First-principles data

According to DFT-r2SCAN, Y₄AgBiS₈ (R3m) has a r2SCAN band gap without spin-orbit coupling of 2.33 eV. According to DFT-r2SCAN, RbAg2AsS4 (I222) has a r2SCAN band gap without spin-orbit coupling of 0.96 eV. According to DFT-r2SCAN, SrSnO₃ (strontium tin oxide) (R3̄c) has a r2SCAN band gap without spin-orbit coupling of 2.56 eV. Measurements on SrSnO3 (Pnma) find a band gap of 4.0 eV (approximate value). According to DFT-r2SCAN, Tl₂ReOCl₅ (I4mm) has a r2SCAN band gap without spin-orbit coupling of 0.88 eV. At the DFT-r2SCAN level, Na₆CaO₄ (P6₃mc) shows a r2SCAN band gap without spin-orbit coupling of 2.79 eV. According to DFT-r2SCAN, Na₂IrAgH₆ (P3̄m1) has a r2SCAN band gap without spin-orbit coupling of 2.55 eV. According to DFT-r2SCAN, BaLu₂Se₄ (Pnma) has a r2SCAN band gap without spin-orbit coupling of 1.66 eV. According to DFT-r2SCAN, α-Hf(HPO₄)₂·H₂O has a r2SCAN band gap without spin-orbit coupling of 6.36 eV. According to DFT-r2SCAN, MoTeSe (R3m) has a r2SCAN band gap without spin-orbit coupling of 0.84 eV. At the DFT-r2SCAN level, KVO2(SO4)·3H2O (P21) shows a r2SCAN band gap without spin-orbit coupling of 3.29 eV. At the DFT-r2SCAN level, Fr₂Se₂O₅ (Cm) shows a r2SCAN band gap without spin-orbit coupling of 3.94 eV. At the DFT-r2SCAN level, Cu3ScS3 (R-3) shows a r2SCAN band gap without spin-orbit coupling of 1.20 eV. Experiment gives Cu3ScS3 (trigonal, P-3) a band gap of 1.86 eV (thermal gap from conductivity).